Computed values

zinc-blende GaAs (F-43m), B on Ga's site next to O on As's site, charge -1, atom: Ga with 1 O at 1.97 Å and 3 As at 2.42 to 2.55 Å, 2.0 Å from the defect
functional: r²SCAN
ground-state Bader charge of Ga: 0.92 e
Bader charge difference Δq of Ga (defective minus pristine crystal): 0.25 e

aqueous cleavage of the Si-O bond of Si(OH)-O at a corner of the cage Si4O6, whose other corners bear H (a cluster model of SiO2) by F⁻, 3 additional explicit water molecules, 1 M etchant, associative mechanism
functional: LC-ωPBE-D3(BJ)/SMD//B3LYP-D4
remark: this method missed its lab check
Gibbs energy change ΔG for forming the prereaction complex from the separated reactants at 25 °C: 15.3 kJ/mol
G_rel of the 1st TS (forming Si–F bond, 25 °C, zero at separated reactants): 39.9 kJ/mol
G_rel of the intermediate (adduct, 25 °C, separated reactants as reference): 6.3 kJ/mol
Gibbs free energy change ΔG on going from the separated reactants to the second TS (Si–O scission) at 25 °C: 13.0 kJ/mol
free energy of the product complex with respect to the isolated reactants at 25 °C: -48.6 kJ/mol

BC* dissociation into B* and C* on Rh(211)
functional: harmonic transition-state theory on r²SCAN+rVV10//rev-vdW-DF2
remark: the same calculation in rev-vdW-DF2 missed its lab check on barriers; the slab's lower magnetic state isn't used
decadic logarithm of the forward rate coefficient in s⁻¹ at 200 °C: 7.2
decadic logarithm of the forward rate coefficient in s⁻¹ at 300 °C: 8.2
decadic logarithm of the forward rate coefficient in s⁻¹ at 400 °C: 8.9
log₁₀(k_−1/s⁻¹), reverse step, per site with θ = 1 for each reacting adsorbate, T = 300 °C: 0.1

Al (Fm-3m), isolated [100] wire in vacuum, 0.45 nm in diameter,, 4 atoms/cell, 300 K, I ∥ wire axis
functional: r²SCAN
remark: not checked against measurements; magnetic here, unlike the bulk, perhaps spuriously; another spin state competes; gapped, so only thermal carriers conduct and the value is very unsure
G_ball: 0.137 G₀
ballistic conductance per unit area: 0.0665 ×10¹⁵ S/m²
Sharvin conductance per unit area relative to the bulk value: 0.0451
ratio of electrical conductivity to that of the bulk for a common constant relaxation time: 0.0145

Si (Fd-3m), ordered alloy with Ge substituting for 1 of 16 Si atoms, neutral Si15Ge supercell, space group F-43m, (111)[11-2] shear, all other stress components relaxed
functional: GGA-PBEsol
true (Cauchy) shear stress when sheared by 1.4%: 0.73 GPa
true (Cauchy) shear stress when sheared by 3.5%: 1.76 GPa
true (Cauchy) shear stress when sheared by 7%: 3.25 GPa
true (Cauchy) shear stress when sheared by 10.5%: 4.41 GPa
true (Cauchy) shear stress when sheared by 14%: 5.31 GPa
true (Cauchy) shear stress when sheared by 17.5%: 5.88 GPa

gaseous MgCl(OMe), name: chloro(methoxo)magnesium
functional: ωB97X-D3(BJ)
zero-point energy correction: 1.165 eV
minimum harmonic frequency ω_min: 68 1/cm
highest vibrational frequency in the harmonic approximation: 3053 1/cm

cubic AlAs, interstitial Cl (Cl_i) diffusion, path: the lowest for long-range travel, charge +1
functional: GGA-PBEsol
remark: not checked against measurements
activation barrier for hopping: 1.28 eV
volume of migration, defined as +∂E_m/∂p: 3.4 Å^3
rate of change of the diffusion barrier with equibiaxial tensile strain in the (001) plane, lowest value over orientations: -37 meV/%
biaxial strain sensitivity of the activation energy for migration, (001) plane, tension positive, signed maximum over orientations: 29 meV/%
min. dE_m/dε over orientations (uniaxial stress ∥ [110], tensile ε > 0): -18 meV/%
maximum strain derivative of the migration barrier over orientations, uniaxial stress along [110] (tensile strain positive): 15 meV/%

gas-phase DEA reaction WH2Cl2 + e⁻ → WHCl2⁻ + H
functional: r²SCAN-D4//ωB97X-D3(BJ)
remark: not checked against measurements
thermodynamic threshold energy at 0 K: 1.22 eV